Calculated properties

Within r²SCAN+U, cubic Cu3 Ge2 O12 Os2 [No. 201] is found to have an average volume per atom of 10.1 Å3/atom.
triclinic Bi2 O5 Ta1 [No. 2] was studied in r²SCAN+rVV10, where its average volume per atom equals 15.0 Å3/atom.